Calculations on InAl3Ga3P4Sb3 (space group Cm) (+1.5% equibiaxial strain in (001)) with r2SCAN+SOC yield a theoretical band gap of 0.54 eV. With PET-MAD-S 1.6 (machine-learned potential), we obtain for KSrI3 (space group Cmcm) (2 GPa) an average volume per atom of 39.5 A^3/atom.